At the OFR2 level, Cs2Ga2AsPO (Cm) shows an E_f of -0.91 eV atom⁻¹. According to DFT-LDA, Cu4Zn4Al (I4/mmm) (remark: doubtful: it includes the strain energy of another functional's geometry) has an E_f of -0.07 eV atom⁻¹. Measurements on LiAlO2 (phase not stated) find a formation enthalpy of -1190 kJ/mol (298 K). At the r2SCAN meta-GGA level, delta-LiAlO2 shows an E_f of -3.00 eV atom⁻¹. According to WC, CdAl4Sb4S (R3m) (remark: doubtful: it includes the strain energy of another functional's geometry) has an E_f of -0.25 eV atom⁻¹. According to DFT (PBEsol), AcCN2F (P21/m) has an E_f of -1.75 eV atom⁻¹. According to HSE06 hybrid DFT, ZrTiTe3 (P21/m) (remark: doubtful: it includes the strain energy of another functional's geometry) has an E_f of -0.96 eV atom⁻¹. In experiments on VS (B8, P63/mmc), the formation enthalpy is -188 kJ/mol (298 K). At the PET-OMat-S (machine-learned potential) level, VS (Pnma) shows an E_f of -0.90 eV atom⁻¹. At the PET-OMat-S (machine-learned potential) level, RhNi2Te6 (P-31m) shows an E_f of -0.30 eV atom⁻¹. According to PET-OMat-S (machine-learned potential), Y6P2As3Sb (C2/m) has an E_f of -1.50 eV atom⁻¹. According to HSE06 hybrid DFT, ScCuIn (P63/mmc) (remark: doubtful: it includes the strain energy of another functional's geometry) has an E_f of -0.39 eV atom⁻¹. At the OFR2 level, Mg6Pt2Ag (P-3m1) (remark: doubtful: it includes the strain energy of another functional's geometry) shows an E_f of -0.46 eV atom⁻¹. According to DFT (PBEsol), KNa2Au3P2 (R-3m) has an E_f of -0.42 eV atom⁻¹. Measurements on AlAs (F-43m) find a formation enthalpy of -27.8 kcal/mol (298 K). At the r2SCAN meta-GGA level, wurtzite AlAs shows an E_f of -0.63 eV atom⁻¹. At the PET-OMAD-S (machine-learned potential) level, Sc6IrSb2 (P-62m) shows an E_f of -0.84 eV atom⁻¹. According to GAM, Fe3B4 (Immm) (remark: doubtful: it includes the strain energy of another functional's geometry) has an E_f of -0.31 eV atom⁻¹. At the rVV10 level, Ga6P5As (C2) (remark: doubtful: it includes the strain energy of another functional's geometry) shows an E_f of -0.39 eV atom⁻¹.